Calculated properties

Within DFT-PBE, In3GaN4 [Cm] (remark: without LO-TO splitting) is found to have a highest phonon wavenumber at q = 0 (without LO–TO splitting) of 581 cm-1.

Si5C3Ge2 [I-4m2, no. 119] was studied in SevenNet-0 (machine-learned potential) (remark: doubtful: it relaxed to a cell whose proportions differ from the given one's by over 8%), where its atomic volume equals 14 Å³ per atom.